DFT results

Within PET-OMAD-S (machine-learned potential), ordered PbSnSTe0.5Se0.5 [P4/mmm, tetragonal] is found to have an energy of mixing from PbSnSSe and PbSnSTe in the P4/mmm structure of 13.56 meV/atom.